Calculated properties

| crystal | space group | system | method | remark | result |
|---|---|---|---|---|---|
| third transition state for cleavage of the Si–O bond in the SiO2 cluster model Si(OH)3-OSiH3 by HF2⁻ in aqueous solution | - | 2 further explicit waters, etchant at 1 mol/L, associative path; at this point: Si-O breaks | ωB97M-V/SMD//B3LYP-D4 | - | Wiberg bond order between the central Si and the leaving O 0.24; IAO charge on the central Si atom 1.93 e; IAO atomic charge on the departing O atom -0.88 e |
| conversion of adsorbed CH2C(O)CHC(CH2)O and adsorbed oxygen into adsorbed CH2C(O)CHC(CH)O and adsorbed OH on Mo(321) | - | - | harmonic transition-state theory on RPBE//rev-vdW-DF2 | - | common logarithm of the rate constant of the forward reaction in s⁻¹ per site, at 200 °C and unit coverages -0.1; common logarithm of the rate constant of the forward reaction in s⁻¹ per site, at 300 °C and unit coverages 2.2; common logarithm of the rate constant of the forward reaction in s⁻¹ per site, at 400 °C and unit coverages 3.8; base-10 logarithm of the per-site reverse rate constant in s⁻¹ at 300 °C and unit coverages 2.7 |
| Si0.5Ge0.5(100)-(2×1) surface, each dimer atom capped by one H | - | etch step (*Ge)2(*GeH)SiH + HF(g) → (*Ge)2SiHF + *GeH2 (HF breaking the Si-Ge dimer bond), at a site where one Si atom starts bonded to H at 1.49, Ge at 2.38, Ge at 2.39, Ge at 2.44 Å, 1.22 nm² cell | RPBE//r2SCAN+rVV10 | not checked against measurements; one random arrangement of the alloy | initial-state adsorption energy E_ads (negative values indicate binding) 0.04 eV; reaction energy from the separated reactants to the product -0.66 eV |
| a-Al2O3 with an OH site density of 7.2 sites/nm² | - | reaction [C4H10O3Si]H* + MoO2Cl2 → [C4H10O3Si]MoO2Cl* + HCl at a full inhibitor layer of butyltrihydroxysilane (bound by Si(nBu)(OH)3 + OH* → SiC4H11O3* + H2O; 3.6 per nm²), less one molecule per cell,, 1.11 nm² cell, gas at 10 Pa | transition-state theory on rev-vdW-DF2//r2SCAN+rVV10 | not checked against measurements; an unconfirmed saddle; one patch of a glass that a learned potential made; the reference layer relaxed to a lower form; the separated products may be too high; the slab has a lower form; with estimated vibrations | log10 of the net rate per site in s⁻¹ at 250 °C, for this reaction in the absence of competing ones -3.7; log10 of the net rate per site in s⁻¹ at 400 °C, for this reaction in the absence of competing ones -2.9; log10 of the net rate per site in s⁻¹ at 550 °C, for this reaction in the absence of competing ones -2.4 |
| trichromium silicide | Pm-3n, No. 223 | randomly distributed Si_Cr substitutional defects, 6.2 per 100 lattice sites, or 8% of the Cr sites | DFT (PBEsol) | - | closest Si···Si contact 2.29 Å; smallest separation between any silicon atom and its nearest chromium neighbour 2.22 Å; closest Cr···Cr contact 2.18 Å |
| beta-trisilicon tetranitride | P63/m, No. 176 | Cr replacing Si (CrSi), charge -2, spin 2, about Cs symmetry, nucleus: N with 2 Si at 1.65 to 1.66 Å and 1 Cr at 1.94 Å, 1.94 Å from the atom with the most spin | HSE06 hybrid DFT | the sign means little, as η is near 1 | ¹⁴N NQCC 1.39 MHz; EFG asymmetry parameter η 0.95 |
| gas-phase dissociative electron attachment e⁻ + SnMe(OH)3 → SnMe(OH)2 + OH⁻ | - | - | r2SCAN-D4//ωB97X-D3(BJ) | not checked against measurements | thermodynamic threshold energy at 0 K 2.12 eV |
| Sn-doped m-ZrO2 (P21/c), 18.8 cat% Sn | - | stress-free, one quasi-random Zr26Sn6O64 cell | HSE06 hybrid DFT | not checked against measurements | short lattice constant of the pseudocubic cell 5.132 Å; intermediate pseudocubic lattice parameter 5.149 Å; long-axis lattice parameter of the pseudocubic cell 5.384 Å |
| amorphous In-Ga-Zn oxide (In:Ga:Zn = 1:1:4) | - | Zn atom (bonded to 4 O at 1.89 to 1.98 Å), defect-free, quenched sample 3 | r2SCAN with semicore states | such values missed their lab check; a learned potential made the glass | ⁶⁷Zn NMR quadrupolar coupling parameter C_Q -13.3 MHz |
| AlH(N(CH3)3)* on mixed Al/Sc-terminated Al3Sc(111) | - | - | RPBE//rev-vdW-DF2 | the same calculation in rev-vdW-DF2 missed its lab check | energy of formation from Al(s), CH4(g), NH3(g) and H2(g) 2.86 eV |
| dissociation of adsorbed CH2OH into adsorbed CHOH and H on Ir(211) | - | - | optB88-vdW//rev-vdW-DF2 | the same calculation in rev-vdW-DF2 missed its lab check; no saddle, as the path falls straight to the products | E_a along the proposed path (from the adsorbed reactant) 0.25 eV |
| gas-phase reaction Si(CH3)3(NHSi(CH3)3) + Si(NH2)4 → Si(CH3)3(NH2) + Si(CH3)3(NHSi(NH2)3) | - | second reactant: a molecular model of an amino group; surface modeled: silicon nitride | ωB97M-V//ωB97X-D3(BJ) | not checked against measurements | ΔH_r(T = 298 K) 1.2 kJ/mol; ΔG_rxn (100 °C, 1 bar) -7.1 kJ/mol; ΔG_rxn (200 °C, 1 bar) -9.3 kJ/mol; ΔG_rxn (300 °C, 1 bar) -11.4 kJ/mol; ΔG_rxn (400 °C, 1 bar) -13.5 kJ/mol |
| the second transition state in the aqueous cleavage of the B-O bond of B(OH)2-OB(OH)2 (a cluster model of B2O3) by H3PO4 | - | 3 further explicit waters, etchant at 1 mol/L, associative path; at this point: H transfer | ωB97M-V/SMD//B3LYP-D4 | - | Wiberg bond order between the central B and the leaving O 0.57; IAO charge on the central B atom 0.89 e; IAO atomic charge on the departing O atom -0.68 e |
| cyclo[C(C(CH2)2)CH(O)CHC(CH)CHCH]* on Ru(0001) | - | - | optB88-vdW//rev-vdW-DF2 | the same calculation in rev-vdW-DF2 missed its lab check | formation energy (gas-phase references: CH4, H2O, H2) 8.31 eV |
| perovskite-type SrTiO3 with 1 W on the Ti sublattice and 1 vacancy on the Sr sublattice per 4 formula units | - | lowest arrangement found, stress-free, space group P1, pseudocubic axes a ≤ b ≤ c, single domain at 0 K and fixed strain | DFT (PBEsol) | the same calculation in r2SCAN+rVV10 missed its lab check; the cell is polar, so this may be a frozen ferroelectric's response; omits the quantum motion that keeps real SrTiO3 non-polar | min. principal dielectric constant (static) 61.8; intermediate principal static relative permittivity 120; static dielectric constant κ along the highest-permittivity principal axis 243 |
| clean W(110) | - | reaction Mo(cht)(CO)3 → Mo(cht)(CO)2* + CO* (Mo(cht)(CO)3 = tricarbonyl(cycloheptatriene)molybdenum) at a full inhibitor layer of acetic acid (bound by AcOH → C2H3O2* + ½ H2; 7.4 per nm²), less one molecule per cell,, 1.48 nm² cell | rev-vdW-DF2//r2SCAN+rVV10 | not checked against measurements | reaction energy with the products still adsorbed, referenced to the separated reactants -0.35 eV |